Relaxed structures from a DFT study of these cases:
- tricarbonyl(trimethylenemethane)ruthenium adsorbed on a full inhibitor layer of 1-octanethiol (bound by OctSH → C8H17S* + ½ H2; 5.6 per nm²) on bare TiN(100)
- the reaction Ru(tmm)(CO)3 → Ru(tmm)(CO)2* + CO* (Ru(tmm)(CO)3 = tricarbonyl(trimethylenemethane)ruthenium) at a full inhibitor layer of 1-octanethiol (bound by OctSH → C8H17S* + ½ H2; 5.6 per nm²) on bare TiN(100)
- the reaction [C8H17S]* + Ru(tmm)(CO)3 → [C8H17S]Ru(tmm)(CO)2* + CO (Ru(tmm)(CO)3 = tricarbonyl(trimethylenemethane)ruthenium) at a full inhibitor layer of 1-octanethiol (bound by OctSH → C8H17S* + ½ H2; 5.6 per nm²) on bare TiN(100)
- tricarbonyl(trimethylenemethane)ruthenium adsorbed on a full inhibitor layer of 1-octanethiol (bound by OctSH → C8H17S* + ½ H2; 5.6 per nm²), less one molecule per cell, on bare TiN(100)
- the reaction Ru(tmm)(CO)3 → Ru(tmm)(CO)2* + CO* (Ru(tmm)(CO)3 = tricarbonyl(trimethylenemethane)ruthenium) at a full inhibitor layer of 1-octanethiol (bound by OctSH → C8H17S* + ½ H2; 5.6 per nm²), less one molecule per cell, on bare TiN(100)
- the reaction [C8H17S]* + Ru(tmm)(CO)3 → [C8H17S]Ru(tmm)(CO)2* + CO (Ru(tmm)(CO)3 = tricarbonyl(trimethylenemethane)ruthenium) at a full inhibitor layer of 1-octanethiol (bound by OctSH → C8H17S* + ½ H2; 5.6 per nm²), less one molecule per cell, on bare TiN(100)

They can include metastable forms and reference structures, such as a clean host or a free molecule. Learned potentials proposed many of the starting structures, and made any amorphous part.

A slab (C79H159N80O3RuS9Ti80), relaxed in r2SCAN+rVV10 with the first 80 atoms held:
411
Lattice="13.3585 0 0 0 13.3585 0 0 0 35" pbc="T T F"
N 0 0 6
N 6.679 0 6
Ti 4.676 0.668 6
Ti 11.355 0.668 6
N 2.672 1.336 6
N 9.351 1.336 6
Ti 0.668 2.004 6
Ti 7.347 2.004 6
N 5.343 2.672 6
N 12.023 2.672 6
Ti 3.34 3.34 6
Ti 10.019 3.34 6
N 1.336 4.008 6
N 8.015 4.008 6
Ti 6.011 4.676 6
Ti 12.691 4.676 6
N 4.008 5.343 6
N 10.687 5.343 6
Ti 2.004 6.011 6
Ti 8.683 6.011 6
N 0 6.679 6
N 6.679 6.679 6
Ti 4.676 7.347 6
Ti 11.355 7.347 6
N 2.672 8.015 6
N 9.351 8.015 6
Ti 0.668 8.683 6
Ti 7.347 8.683 6
N 5.343 9.351 6
N 12.023 9.351 6
Ti 3.34 10.019 6
Ti 10.019 10.019 6
N 1.336 10.687 6
N 8.015 10.687 6
Ti 6.011 11.355 6
Ti 12.691 11.355 6
N 4.008 12.023 6
N 10.687 12.023 6
Ti 2.004 12.691 6
Ti 8.683 12.691 6
Ti 0 0 8.112
Ti 6.679 0 8.112
N 4.676 0.668 8.112
N 11.355 0.668 8.112
Ti 2.672 1.336 8.112
Ti 9.351 1.336 8.112
N 0.668 2.004 8.112
N 7.347 2.004 8.112
Ti 5.343 2.672 8.112
Ti 12.023 2.672 8.112
N 3.34 3.34 8.112
N 10.019 3.34 8.112
Ti 1.336 4.008 8.112
Ti 8.015 4.008 8.112
N 6.011 4.676 8.112
N 12.691 4.676 8.112
Ti 4.008 5.343 8.112
Ti 10.687 5.343 8.112
N 2.004 6.011 8.112
N 8.683 6.011 8.112
Ti 0 6.679 8.112
Ti 6.679 6.679 8.112
N 4.676 7.347 8.112
N 11.355 7.347 8.112
Ti 2.672 8.015 8.112
Ti 9.351 8.015 8.112
N 0.668 8.683 8.112
N 7.347 8.683 8.112
Ti 5.343 9.351 8.112
Ti 12.023 9.351 8.112
N 3.34 10.019 8.112
N 10.019 10.019 8.112
Ti 1.336 10.687 8.112
Ti 8.015 10.687 8.112
N 6.011 11.355 8.112
N 12.691 11.355 8.112
Ti 4.008 12.023 8.112
Ti 10.687 12.023 8.112
N 2.004 12.691 8.112
N 8.683 12.691 8.112
N 6.677 0.003 10.239
Ti 4.651 0.656 10.229
Ti 11.36 0.679 10.233
Ti 0.661 1.993 10.241
Ti 7.371 2.014 10.236
N 5.344 2.668 10.237
Ti 10.003 3.331 10.233
Ti 3.328 3.356 10.21
Ti 6 4.689 10.216
Ti 12.701 4.679 10.23
Ti 1.985 6.01 10.234
Ti 8.695 6.002 10.239
Ti 11.342 7.339 10.236
Ti 4.681 7.361 10.223
Ti 0.683 8.691 10.226
Ti 7.337 8.669 10.235
Ti 3.328 10.025 10.242
Ti 10.035 10.02 10.224
Ti 6.019 11.34 10.209
Ti 12.678 11.351 10.238
Ti 2.021 12.7 10.227
Ti 8.69 12.674 10.219
N 2.667 1.347 10.272
N 9.352 1.325 10.268
N 12.017 2.68 10.273
N 1.333 4.001 10.267
N 8.006 4.011 10.264
N 10.689 5.331 10.271
N 3.996 5.36 10.26
N 6.684 6.671 10.268
N 13.351 6.69 10.271
N 2.676 8.012 10.269
N 9.344 8.018 10.269
N 12.029 9.341 10.266
N 5.337 9.357 10.27
N 1.332 10.7 10.272
N 8.023 10.67 10.258
N 4.015 12.016 10.269
N 10.688 12.031 10.267
N 0.004 13.35 10.27
Ti 6.678 0.004 12.225
Ti 5.344 2.67 12.22
N 3.392 3.379 12.241
N 5.934 4.654 12.241
N 6.075 11.372 12.235
N 11.413 0.695 12.275
N 0.606 1.972 12.303
N 9.944 3.296 12.289
N 12.749 4.705 12.263
N 1.94 5.982 12.298
N 8.733 6.036 12.302
N 11.289 7.309 12.293
N 4.732 7.377 12.255
N 7.281 8.644 12.284
N 0.731 8.717 12.26
N 3.285 9.994 12.314
N 10.084 10.048 12.256
N 12.626 11.32 12.292
N 8.623 12.641 12.267
N 2.078 12.729 12.262
N 4.68 0.673 12.401
Ti 9.344 1.315 12.378
Ti 2.677 1.362 12.38
N 7.339 1.997 12.424
Ti 12.017 2.694 12.375
Ti 1.355 3.981 12.378
Ti 8.002 4.004 12.377
Ti 10.695 5.325 12.377
Ti 3.983 5.385 12.36
Ti 6.69 6.638 12.362
Ti 13.352 6.702 12.372
Ti 2.69 8.002 12.382
Ti 9.342 8.033 12.371
Ti 12.039 9.336 12.373
Ti 5.335 9.388 12.371
Ti 1.336 10.716 12.375
Ti 8.036 10.654 12.36
Ti 4.031 12.02 12.389
Ti 10.674 12.053 12.369
Ti 0.014 13.342 12.377
S 10.171 0.159 14.52
S 2.252 2.81 14.523
S 11.57 4.159 14.524
S 7.454 5.226 14.533
S 3.576 6.839 14.528
S 12.908 8.168 14.516
S 8.885 9.479 14.492
S 4.935 10.937 14.534
S 0.878 12.177 14.508
H 5.293 4.161 14.691
H 6.887 8.216 14.937
H 12.288 10.892 15.145
H 8.186 12.243 15.077
H 0.297 1.543 15.163
H 6.923 2.332 15.224
H 9.629 2.88 15.163
H 1.598 5.605 15.169
H 10.96 6.895 15.157
H 2.945 9.77 15.241
C 6.126 4.33 15.389
C 7.582 8.802 15.553
C 8.862 12.907 15.63
C 0.986 2.215 15.687
C 10.305 3.563 15.688
C 2.3 6.263 15.693
C 11.631 7.588 15.677
C 3.687 10.398 15.747
C 12.964 11.581 15.665
H 8.285 0.414 15.964
C 6.581 3.017 16.012
H 0.41 3.09 15.998
H 9.713 4.43 15.994
H 1.74 7.147 16.01
H 11.038 8.461 15.962
H 7.013 9.641 15.954
H 12.373 12.449 15.968
H 3.171 11.296 16.096
H 4.611 2.152 16.193
H 5.734 4.998 16.16
H 8.765 7.141 16.197
H 10.054 11.323 16.442
H 2.147 0.625 16.538
H 3.419 4.641 16.542
H 4.792 8.733 16.515
H 0.788 10.013 16.527
H 11.49 1.998 16.552
H 12.787 6.023 16.58
H 7.45 3.205 16.651
C 8.162 7.932 16.652
H 6.187 0.334 16.848
C 5.471 2.372 16.837
C 9.481 12.178 16.816
C 1.621 1.523 16.883
C 10.936 2.879 16.89
C 2.927 5.557 16.885
C 12.254 6.925 16.896
H 6.261 6.957 16.851
C 4.338 9.65 16.899
C 0.255 10.908 16.864
H 2.379 2.184 17.319
H 11.665 3.557 17.35
H 3.708 6.2 17.309
H 13.003 7.6 17.327
H 8.836 8.529 17.277
H 5.152 10.261 17.311
H 1.01 11.584 17.283
H 10.198 12.848 17.307
H 7.733 11.034 17.358
H 13.216 0.464 17.542
H 9.187 1.769 17.478
H 10.485 5.876 17.545
C 7.071 7.303 17.507
C 5.912 1.112 17.571
H 5.119 3.103 17.577
H 1.147 4.546 17.569
H 2.553 8.678 17.621
H 11.88 9.83 17.56
H 7.982 5.372 17.676
C 8.458 11.702 17.84
H 3.996 0.198 17.933
C 9.902 2.466 17.932
C 0.604 1.152 17.959
C 1.917 5.216 17.975
C 11.225 6.569 17.964
C 3.359 9.31 18.017
C 12.619 10.538 17.956
H 6.82 1.336 18.148
H 9.32 3.346 18.235
H 10.665 7.47 18.247
H 6.626 8.065 18.156
H 7.883 12.558 18.207
H 0.051 2.051 18.258
H 1.392 6.127 18.287
C 7.561 6.134 18.346
H 12.052 11.429 18.252
H 2.876 10.228 18.374
C 4.843 0.578 18.516
H 5.595 5.29 18.554
H 9.696 10.138 18.657
H 4.468 7.66 18.835
H 11.11 0.947 18.86
H 3.109 3.667 18.868
H 12.413 5.056 18.928
H 0.49 9.037 18.89
H 5.648 11.97 18.918
H 1.788 12.977 18.89
H 8.383 6.459 18.995
C 9.108 10.99 19.021
H 4.448 1.414 19.108
C 1.25 0.527 19.187
C 10.518 1.819 19.165
H 7.197 3.5 19.243
C 2.572 4.57 19.187
C 6.457 5.523 19.194
C 11.849 5.953 19.209
C 4.031 8.601 19.186
C 13.296 9.939 19.181
H 4.875 9.21 19.538
H 9.831 11.67 19.491
C 5.332 12.86 19.475
H 2.015 1.211 19.575
H 11.23 2.519 19.623
H 3.337 5.25 19.584
H 12.588 6.651 19.625
H 7.39 9.83 19.616
H 0.695 10.642 19.553
H 8.767 0.707 19.738
H 0.841 3.514 19.915
H 10.1 4.888 19.872
H 6.105 6.272 19.914
H 11.572 8.898 19.937
H 12.875 12.842 19.929
C 6.867 4.27 19.952
H 2.268 7.683 20.002
H 3.449 11.974 20.001
H 6.229 13.225 19.993
H 4.919 3.4 20.147
C 8.117 10.515 20.075
C 9.489 1.393 20.203
C 0.269 0.19 20.303
C 1.598 4.21 20.3
C 10.836 5.589 20.287
C 12.332 9.599 20.307
C 3.098 8.312 20.351
H 7.537 11.372 20.433
H 8.911 2.27 20.52
C 4.28 12.476 20.508
H 13.074 1.095 20.583
H 7.732 4.496 20.588
H 1.05 5.11 20.606
H 10.269 6.484 20.578
H 11.783 10.504 20.599
H 2.641 9.249 20.698
C 5.732 3.722 20.804
H 3.859 0.034 20.937
H 9.309 8.932 20.925
H 6.54 1.734 21.132
H 10.686 13.208 21.11
H 2.82 2.692 21.225
H 12.031 4.07 21.229
H 4.279 6.707 21.168
H 0.186 8.087 21.245
H 5.223 10.661 21.24
C 8.782 9.834 21.264
H 1.475 12.047 21.271
C 10.101 0.723 21.425
H 5.321 4.536 21.41
C 2.273 3.598 21.521
C 11.477 4.971 21.521
C 3.79 7.624 21.52
C 13.011 9.002 21.532
C 0.938 12.965 21.541
C 4.803 11.592 21.628
C 6.145 2.574 21.709
H 9.556 10.499 21.667
H 1.704 0.305 21.902
H 10.82 1.41 21.892
H 3.032 4.294 21.9
H 12.227 5.663 21.927
H 4.597 8.268 21.896
H 0.424 9.694 21.895
H 7.056 8.775 21.989
H 8.351 12.97 21.991
H 9.714 3.946 22.206
H 5.594 12.1 22.188
H 5.306 2.203 22.305
H 0.557 2.545 22.273
H 2.057 6.614 22.29
H 11.262 8.014 22.283
H 4.01 11.331 22.335
H 12.557 11.966 22.312
H 6.934 2.897 22.395
C 7.812 9.467 22.38
C 9.072 0.292 22.462
C 1.305 3.257 22.644
C 10.484 4.611 22.618
O 7.059 6.002 22.663
C 2.848 7.277 22.664
C 12.041 8.686 22.662
H 7.271 10.366 22.693
C 13.327 12.658 22.674
H 8.496 1.168 22.778
H 0.748 4.158 22.924
H 9.958 5.519 22.94
H 12.798 0.217 22.957
H 2.34 8.187 23.005
H 11.523 9.605 22.958
H 9.042 7.939 23.315
H 10.253 12.086 23.395
H 11.675 3.038 23.518
H 4.062 5.696 23.522
H 2.576 1.79 23.615
H 13.211 7.126 23.614
C 8.501 8.848 23.589
H 1.18 11.139 23.638
C 9.692 12.981 23.68
C 11.149 3.949 23.817
C 7.14 5.691 23.762
C 3.564 6.619 23.833
C 2.001 2.685 23.87
C 12.707 8.06 23.879
C 0.658 12.065 23.895
H 9.225 9.542 24.024
H 10.39 0.297 24.184
H 4.334 7.282 24.236
H 2.697 3.413 24.294
H 11.882 4.618 24.276
H 0.103 8.729 24.301
H 1.4 12.757 24.3
H 7.782 8.587 24.369
H 8.933 12.68 24.406
H 7.546 2.599 24.47
H 5.229 3.417 24.641
H 10.42 3.681 24.582
H 2.878 6.371 24.646
H 1.288 2.411 24.651
H 11.981 7.837 24.663
H 13.304 11.834 24.689
C 7.739 3.029 25.444
C 5.465 3.817 25.619
Ru 7.22 5.212 25.611
H 8.684 2.765 25.903
C 8.985 5.886 25.914
O 10.042 6.281 26.103
H 4.627 4.171 26.207
C 6.312 6.765 26.249
C 6.63 3.335 26.293
O 5.765 7.679 26.666
C 6.968 4.025 27.499
H 7.9 3.784 27.993
H 6.17 4.386 28.135

A slab (C79H159N80O3RuS9Ti80), relaxed in r2SCAN+rVV10 with the first 80 atoms held:
411
Lattice="13.3585 0 0 0 13.3585 0 0 0 35" pbc="T T F"
N 0 0 6
N 6.679 0 6
Ti 4.676 0.668 6
Ti 11.355 0.668 6
N 2.672 1.336 6
N 9.351 1.336 6
Ti 0.668 2.004 6
Ti 7.347 2.004 6
N 5.343 2.672 6
N 12.023 2.672 6
Ti 3.34 3.34 6
Ti 10.019 3.34 6
N 1.336 4.008 6
N 8.015 4.008 6
Ti 6.011 4.676 6
Ti 12.691 4.676 6
N 4.008 5.343 6
N 10.687 5.343 6
Ti 2.004 6.011 6
Ti 8.683 6.011 6
N 0 6.679 6
N 6.679 6.679 6
Ti 4.676 7.347 6
Ti 11.355 7.347 6
N 2.672 8.015 6
N 9.351 8.015 6
Ti 0.668 8.683 6
Ti 7.347 8.683 6
N 5.343 9.351 6
N 12.023 9.351 6
Ti 3.34 10.019 6
Ti 10.019 10.019 6
N 1.336 10.687 6
N 8.015 10.687 6
Ti 6.011 11.355 6
Ti 12.691 11.355 6
N 4.008 12.023 6
N 10.687 12.023 6
Ti 2.004 12.691 6
Ti 8.683 12.691 6
Ti 0 0 8.112
Ti 6.679 0 8.112
N 4.676 0.668 8.112
N 11.355 0.668 8.112
Ti 2.672 1.336 8.112
Ti 9.351 1.336 8.112
N 0.668 2.004 8.112
N 7.347 2.004 8.112
Ti 5.343 2.672 8.112
Ti 12.023 2.672 8.112
N 3.34 3.34 8.112
N 10.019 3.34 8.112
Ti 1.336 4.008 8.112
Ti 8.015 4.008 8.112
N 6.011 4.676 8.112
N 12.691 4.676 8.112
Ti 4.008 5.343 8.112
Ti 10.687 5.343 8.112
N 2.004 6.011 8.112
N 8.683 6.011 8.112
Ti 0 6.679 8.112
Ti 6.679 6.679 8.112
N 4.676 7.347 8.112
N 11.355 7.347 8.112
Ti 2.672 8.015 8.112
Ti 9.351 8.015 8.112
N 0.668 8.683 8.112
N 7.347 8.683 8.112
Ti 5.343 9.351 8.112
Ti 12.023 9.351 8.112
N 3.34 10.019 8.112
N 10.019 10.019 8.112
Ti 1.336 10.687 8.112
Ti 8.015 10.687 8.112
N 6.011 11.355 8.112
N 12.691 11.355 8.112
Ti 4.008 12.023 8.112
Ti 10.687 12.023 8.112
N 2.004 12.691 8.112
N 8.683 12.691 8.112
N 6.677 0.002 10.239
Ti 4.651 0.656 10.229
Ti 11.36 0.68 10.232
Ti 0.662 1.993 10.239
Ti 7.37 2.015 10.235
N 5.343 2.668 10.236
Ti 10.004 3.331 10.232
Ti 3.329 3.356 10.21
Ti 6 4.689 10.215
Ti 12.701 4.679 10.229
Ti 1.986 6.01 10.232
Ti 8.694 6.002 10.238
Ti 11.342 7.339 10.234
Ti 4.681 7.361 10.224
Ti 0.683 8.691 10.226
Ti 7.337 8.669 10.234
Ti 3.328 10.025 10.241
Ti 10.035 10.021 10.222
Ti 6.018 11.34 10.208
Ti 12.679 11.352 10.236
Ti 2.02 12.699 10.227
Ti 8.69 12.675 10.217
N 2.668 1.346 10.271
N 9.352 1.326 10.268
N 12.018 2.68 10.273
N 1.333 4.001 10.267
N 8.007 4.011 10.266
N 10.689 5.332 10.271
N 3.997 5.359 10.26
N 6.684 6.672 10.268
N 13.351 6.689 10.27
N 2.676 8.012 10.269
N 9.345 8.017 10.269
N 12.029 9.341 10.266
N 5.337 9.356 10.269
N 1.332 10.699 10.272
N 8.022 10.671 10.257
N 4.014 12.017 10.269
N 10.688 12.031 10.266
N 0.004 13.351 10.27
Ti 6.678 0.002 12.225
Ti 5.344 2.67 12.221
N 3.392 3.379 12.24
N 5.934 4.653 12.243
N 6.075 11.372 12.237
N 11.414 0.696 12.272
N 0.607 1.973 12.303
N 9.944 3.297 12.287
N 12.749 4.704 12.263
N 1.94 5.982 12.296
N 8.733 6.036 12.302
N 11.289 7.31 12.29
N 4.731 7.377 12.256
N 7.282 8.645 12.283
N 0.73 8.717 12.26
N 3.285 9.994 12.311
N 10.085 10.049 12.253
N 12.627 11.321 12.29
N 8.623 12.642 12.266
N 2.077 12.729 12.264
N 4.68 0.673 12.399
Ti 9.343 1.317 12.378
Ti 2.676 1.362 12.38
N 7.339 1.998 12.425
Ti 12.017 2.694 12.376
Ti 1.356 3.98 12.38
Ti 8 4.005 12.38
Ti 10.694 5.323 12.378
Ti 3.983 5.386 12.361
Ti 6.691 6.639 12.364
Ti 13.351 6.702 12.373
Ti 2.69 8.002 12.384
Ti 9.341 8.034 12.37
Ti 12.04 9.334 12.373
Ti 5.334 9.389 12.373
Ti 1.335 10.717 12.377
Ti 8.036 10.655 12.358
Ti 4.031 12.02 12.39
Ti 10.674 12.055 12.368
Ti 0.015 13.341 12.379
S 10.176 0.168 14.513
S 2.259 2.808 14.524
S 11.569 4.158 14.523
S 7.451 5.243 14.537
S 3.572 6.841 14.528
S 12.906 8.165 14.514
S 8.888 9.494 14.486
S 4.928 10.933 14.537
S 0.875 12.173 14.513
H 5.277 4.208 14.726
H 6.892 8.234 14.937
H 10.958 6.89 15.148
H 12.281 10.891 15.14
H 8.195 12.251 15.073
H 0.311 1.534 15.167
H 9.624 2.883 15.16
H 1.598 5.601 15.172
H 2.928 9.777 15.236
H 6.846 2.358 15.298
C 6.113 4.383 15.418
C 7.583 8.828 15.548
C 8.87 12.916 15.625
C 0.995 2.211 15.69
C 10.301 3.565 15.686
C 2.298 6.263 15.695
C 11.628 7.581 15.671
C 3.677 10.394 15.746
C 12.957 11.576 15.665
H 7.011 9.67 15.939
H 8.291 0.421 15.963
H 0.415 3.085 15.997
H 9.71 4.434 15.989
H 1.736 7.145 16.01
H 11.036 8.453 15.958
H 12.368 12.445 15.967
C 6.552 3.081 16.073
H 3.17 11.294 16.102
H 5.733 5.077 16.172
H 8.765 7.176 16.212
H 4.558 2.303 16.36
H 10.065 11.331 16.431
H 2.173 0.636 16.547
H 3.423 4.645 16.545
H 4.756 8.707 16.506
H 0.772 10.002 16.531
H 11.481 1.998 16.554
H 12.784 6.013 16.57
H 7.448 3.263 16.675
C 8.163 7.973 16.657
C 9.494 12.186 16.806
H 6.112 0.439 16.907
C 1.632 1.526 16.889
C 10.93 2.882 16.889
C 2.929 5.559 16.887
C 12.252 6.915 16.888
H 6.264 6.999 16.865
C 4.318 9.631 16.895
C 0.24 10.899 16.866
C 5.457 2.489 16.96
H 2.376 2.198 17.331
H 11.662 3.559 17.346
H 3.708 6.206 17.309
H 13.001 7.59 17.32
H 8.838 8.576 17.276
H 5.144 10.225 17.306
H 7.746 11.045 17.342
H 0.994 11.57 17.292
H 10.212 12.855 17.297
H 13.23 0.453 17.53
H 9.177 1.78 17.483
H 10.484 5.865 17.54
C 7.071 7.357 17.517
H 11.856 9.824 17.547
H 1.157 4.537 17.576
H 2.523 8.681 17.621
C 5.894 1.21 17.659
H 5.176 3.234 17.715
H 7.974 5.425 17.712
C 8.467 11.717 17.826
C 9.895 2.478 17.933
C 0.611 1.144 17.955
C 1.921 5.216 17.978
C 11.223 6.56 17.956
C 3.337 9.305 18.015
C 12.594 10.529 17.95
H 3.956 0.393 18.128
H 6.84 1.398 18.186
H 9.314 3.361 18.232
H 10.662 7.461 18.236
H 6.622 8.126 18.154
H 12.026 11.422 18.242
H 7.889 12.578 18.172
H 0.051 2.038 18.254
H 1.387 6.124 18.284
C 7.565 6.202 18.372
H 2.865 10.23 18.369
H 5.596 5.378 18.624
H 5.668 12.027 18.622
C 4.88 0.654 18.654
H 9.709 10.176 18.68
H 4.438 7.652 18.841
H 11.099 0.961 18.869
H 3.132 3.687 18.886
H 12.411 5.05 18.927
H 0.456 9.028 18.897
H 1.791 12.967 18.897
H 8.396 6.536 19.004
C 9.096 11.018 19.024
C 1.248 0.517 19.188
C 10.511 1.836 19.169
C 2.58 4.584 19.197
C 6.47 5.616 19.246
C 11.849 5.951 19.203
C 4 8.594 19.187
C 13.256 9.927 19.183
H 7.199 3.59 19.313
H 4.614 1.436 19.378
C 5.426 12.786 19.375
H 4.842 9.202 19.546
H 9.793 11.712 19.515
H 2.008 1.202 19.588
H 11.225 2.537 19.622
H 3.332 5.277 19.595
H 12.59 6.65 19.614
H 7.399 9.807 19.574
H 0.648 10.631 19.566
H 8.761 0.729 19.753
H 6.381 13.06 19.841
H 0.856 3.51 19.918
H 10.1 4.894 19.879
H 11.53 8.874 19.917
H 12.867 12.826 19.907
C 6.89 4.376 20.015
H 6.136 6.38 19.959
H 2.244 7.656 20.001
C 8.08 10.527 20.047
H 3.526 12 20.027
C 9.481 1.421 20.211
C 0.253 0.177 20.29
H 4.949 3.505 20.291
C 1.604 4.215 20.306
C 10.838 5.597 20.287
C 3.058 8.308 20.347
C 12.278 9.582 20.296
H 7.455 11.368 20.364
C 4.528 12.162 20.44
H 8.902 2.3 20.518
H 13.052 1.08 20.564
H 7.773 4.61 20.624
H 1.045 5.109 20.608
H 10.273 6.496 20.569
H 11.717 10.482 20.579
H 2.579 9.241 20.672
H 4.918 11.167 20.687
C 5.78 3.849 20.912
H 9.283 9.01 21.003
H 10.692 13.256 21.133
H 2.84 2.712 21.231
H 12.02 4.078 21.246
H 4.281 6.754 21.198
H 6.575 1.862 21.262
H 0.137 8.085 21.254
C 8.711 9.904 21.283
H 1.48 12.056 21.262
C 10.094 0.764 21.441
H 4.04 0.62 21.535
C 2.282 3.611 21.528
H 5.385 4.678 21.509
C 11.479 4.991 21.527
C 3.753 7.655 21.535
C 12.946 8.994 21.532
C 0.917 12.959 21.532
H 9.441 10.608 21.704
C 4.443 12.98 21.721
C 6.238 2.733 21.831
H 1.661 0.315 21.904
H 10.801 1.463 21.909
H 3.032 4.314 21.91
H 12.241 5.68 21.916
H 4.529 8.331 21.919
H 0.344 9.696 21.906
H 7.006 8.783 21.961
H 8.363 12.98 22.002
H 9.706 4.002 22.239
H 5.436 13.104 22.162
H 0.572 2.541 22.272
H 2.044 6.589 22.282
H 11.206 7.973 22.264
H 12.556 11.911 22.283
H 7.08 3.07 22.443
C 7.693 9.54 22.357
C 9.064 0.323 22.473
H 5.441 2.399 22.501
H 3.802 12.498 22.462
C 1.315 3.255 22.648
C 10.487 4.664 22.635
C 11.965 8.665 22.649
H 7.08 10.423 22.581
O 7.12 6.108 22.734
C 2.805 7.28 22.666
C 13.303 12.623 22.653
H 8.467 1.189 22.776
H 12.745 0.167 22.931
H 0.753 4.15 22.937
H 9.977 5.585 22.943
H 11.421 9.574 22.932
H 2.262 8.172 22.997
H 8.958 8.152 23.443
H 10.276 12.157 23.433
H 4.066 5.746 23.543
H 2.598 1.787 23.604
H 11.66 3.091 23.559
H 13.164 7.142 23.624
C 8.341 9.033 23.638
H 1.197 11.146 23.629
C 9.689 13.039 23.704
C 11.149 4.015 23.843
C 7.179 5.795 23.834
C 3.526 6.648 23.847
C 2.018 2.676 23.868
C 12.63 8.062 23.879
C 0.637 12.051 23.882
H 8.99 9.796 24.075
H 10.363 0.378 24.208
H 2.71 3.405 24.297
H 11.893 4.681 24.288
H 4.261 7.34 24.267
H 0 8.754 24.308
H 1.348 12.769 24.299
H 7.595 8.762 24.388
H 8.929 12.727 24.424
H 7.568 2.699 24.543
H 1.308 2.391 24.648
H 10.418 3.77 24.616
H 2.835 6.37 24.646
H 5.248 3.517 24.686
H 11.899 7.821 24.653
H 13.281 11.792 24.666
C 7.747 3.126 25.522
C 5.472 3.917 25.667
Ru 7.228 5.31 25.682
H 8.685 2.863 25.994
C 8.991 5.974 26.016
H 4.627 4.272 26.244
O 10.051 6.352 26.22
C 6.307 6.864 26.298
C 6.627 3.432 26.356
O 5.742 7.773 26.704
C 6.95 4.123 27.565
H 7.875 3.881 28.072
H 6.143 4.485 28.19
